Computed values

| Crystal | Symmetry | System | Method | Remark | Result |
|---|---|---|---|---|---|
| diamond cubic Si | Fd-3m | C on Si's site next to a vacancy of Si, net spin 0 μB at charge 0 and 1 μB at charge -1 | HISS | the spin is unsure; may be a broken-symmetry spin state; such values missed their lab check | structural relaxation energy of the q = 0 state from the atomic positions of the q = -1 state 0.16 eV; Huang–Rhys factor S for relaxation in charge state 0 from the geometry of charge state -1 4.3; accepting-mode phonon energy ħΩ for charge state 0, along the 0/-1 configuration coordinate 36 meV; structural relaxation energy of the q = -1 state from the atomic positions of the q = 0 state 0.16 eV; Huang–Rhys factor S for relaxation in charge state -1 from the geometry of charge state 0 4.2; accepting-mode phonon energy ħΩ for charge state -1, along the 0/-1 configuration coordinate 38 meV |
| CH3CH2CH* → CH3CH2C* + H* on Co(0001) | - | - | rev-vdW-DF2 | - | transition-state C–H bond length for the bond being broken 1.50 Å; magnitude of the TS imaginary frequency with the slab atoms held fixed 613 cm-1; net QTAIM charge on the adsorbate in the transition state -0.42 e; ZPE correction to the forward barrier -0.08 eV |
| a free-standing (001) film of 6 cation layers cut from polar orthorhombic (Pca21) ZrO2 | - | polar axis c, 1×2 cell, with 2 × (OH⁻ added on the positive face and H⁺ added on the negative face), doped with 1 Ge for Zr per 53 Å² cell, dopants in the outermost cation layer at the polarization's negative face | r2SCAN+rVV10 | not checked against measurements | solution energy (rutile GeO2 consumed, monoclinic ZrO2 formed) -0.521 eV per Ge |
| ZrO2, antipolar o-phase (Pbca), Si on 3.12% of cation sites, 3.12% of O sites vacant and uncompensated | - | zero external stress, random alloy modelled by one Zr31SiO62 SQS | r2SCAN+rVV10 | - | mean Bader charge on Si atoms 0.92 e; mean Bader charge on Zr atoms 2.67 e; mean Bader charge on O atoms -1.35 e |
| rhodium | - | Cu_Rh–V_Rh center, most stable configuration on the diffusion path | PBEsol | a rival form or path lies close; this method missed its lab check | P_min, lowest principal value of the elastic dipole tensor P_ij (P > 0 for expansion) -11.7 eV; median of the three elastic dipole tensor eigenvalues (positive when the crystal tends to expand) -11.3 eV; P_1 (elastic dipole principal values ordered P_1 ≥ P_2 ≥ P_3, positive for dilatation of the crystal) -10.5 eV |
| SiI3 adsorbed on Si-terminated tetragonal WSi2(112) | - | - | rev-vdW-DF2 | - | shortest Si_ads–Si_surf distance 2.35 Å; maximum I-Si bond length within the adsorbate 2.49 Å |
| BF3* → BF2* + F* on Mo(110) | - | - | r2SCAN+rVV10//rev-vdW-DF2 | the same calculation in rev-vdW-DF2 missed its lab check | forward barrier E_a,fwd, referenced to the adsorbed reactant 0.39 eV; apparent activation barrier, referenced to the gas-phase reactant -0.50 eV |
| gaseous Hf(NCO)2 | - | name: bis(isocyanato)hafnium | r2SCAN-D4//ωB97X-D3(BJ) | - | ΔE_elec(triplet − singlet) 0.27 eV |
| the second intermediate in the aqueous cleavage of the Si-O bond of SiF3-OSiH3 (a cluster model of SiO2) by NH2O⁻ | - | 3 further explicit waters, etchant at 1 mol/L, associative path; at this point: adduct | ωB97M-V/SMD//B3LYP-D4 | - | Si–O(leaving group) Wiberg bond index 0.61; IAO-derived charge of the silicon center 1.91 e; net atomic charge of the leaving O from IAO population analysis -1.03 e; bond order (Wiberg) of the new Si–N linkage 0.38 |
| clean copper (111) surface | - | reaction SiH2(NEt2)2 → C8H21N2Si* + H* (by C-H scission; SiH2(NEt2)2 = bis(diethylamino)silane), 1.48 nm² of surface per supercell | r2SCAN+rVV10 | this method missed its lab check on barriers | activation energy from the adsorbed state 1.04 eV; transition-state level, with the zero of energy at the separated reactants -0.75 eV |
| the reaction SiH2N(C(CH3)(NCH3))(CH3)* → Me-amd* + SiH2* on Ru(10-15) | - | Me-amd: N,N'-dimethylacetamidinate | rev-vdW-DF2 | not checked against measurements | energy of reaction with all species adsorbed separately -0.25 eV |
| adsorbate-free Si(001)-(2×1) strained biaxially by +1.5% in the surface plane | - | reaction Ge (second layer) + Si (top layer) → Ge (top layer) + Si (second layer) (direct exchange between the top two layers; the two bonded atoms swap places directly, with no adatom or vacancy to help), slab model with a 2.44 nm² lateral cell | transition-state theory on HSE06-D3(BJ)//r2SCAN+rVV10 | not checked against measurements; a bare dimer is flat rather than buckled in some state; a higher saddle may lie on the way; on this stretched face a flat dimer may be lower | lg(k/s⁻¹) at 400 °C -0.8; lg(k/s⁻¹) at 600 °C 2.5; lg(k/s⁻¹) at 800 °C 4.6; lg(k/s⁻¹) at 1000 °C 6.0 |